compound; symmetry; system; functional; remark; result
MnOsSn; P63/mmc; -; GGA-PBEsol; doubtful; magnetic moment per atom 0.99 μB/atom
AlBiO3; R3m, rhombohedral; uniaxial strain ε = +1.5% along [11-20]; PW91; -; average electron effective mass 0.32 mₑ